DFT results

Formula, Case, Theory, Remark, Result
reaction ZrCpCl* → Zr(Cp)* + Cl* on Si-terminated ZrSi2(021) (axes c < a < b), -, rev-vdW-DF2, this method puts whole depositions too far uphill, ΔrE for separately adsorbed species -0.16 eV
silicon-rich hydrogenated amorphous silicon nitride (SiN:H) with 13% H (modelled as Si52N56H16), "reaction Si-Si + NH3 → Si-NH2 + H-Si of one molecule with one Si-Si bond, at one 2.6 Å bond picked for a low transition state, with the attacked Si bonded to 2 N and 2 Si, and the leaving Si to 1 N and 3 Si at angles of 109°, 112° and 126° to the bond", PBE0-D3(BJ) on r2SCAN+rVV10 geometries, the same calculation in r2SCAN+rVV10 missed its lab check on reaction energies; the glass is a bond-switching model, overall reaction energy from the free gas molecule and guest-free glass to the product (negative if downhill) -0.75 eV